formula	space group	case	theory	peak thermoelectric power factor (PF) for holes calculated with AMSET at 300 K [μW/(cm K²)]	doping-optimised p-type AMSET power factor along the most favourable axis at 300 K [μW/(cm K²)]	AMSET p-type PF_best/PF_worst at 300 K and the optimal doping for the best axis	dimensionless figure of merit at 300 K, optimized over hole concentration, for an assumed phonon thermal conductivity
BiHgBaNa	F-43m	temperature: 300, bands: hse06, carriers: holes, doping: 19	AMSET without the carriers' screening of phonons (r2SCAN's bands fitted to HSE06's, with spin-orbit coupling)	61.6	61.6	1.0	1.05